Computed values

1. Pt7Cu/6H-SiC(0001) contact: r2SCAN with HSE06 band edges (remark: this method failed its lab check) E_c − E_F at the interface 1.70 eV, E_F − E_v at the interface 1.21 eV
2. I4/mmm HfH2(101) on I4/mcm SrS2(112): r2SCAN+rVV10 with HSE06 band edges (remark: this method failed a lab check: a barrier's change between two metals on one substrate) E_c − E_F at the interface 1.00 eV, E_F − E_v at the interface 1.38 eV
3. La on diamond(111): r2SCAN with HSE06 band edges (remark: this method failed its lab check) E_c − E_F at the interface 3.90 eV, E_F − E_v at the interface 1.40 eV
4. monolayer phosphorene on Rh(111): r2SCAN+rVV10 with HSE06 band edges (remark: the sheet didn't stay whole; this method failed a lab check: a barrier's change between two contacts, against spectra) E_c − E_F at the interface 0.534 eV, E_F − E_v at the interface 0.983 eV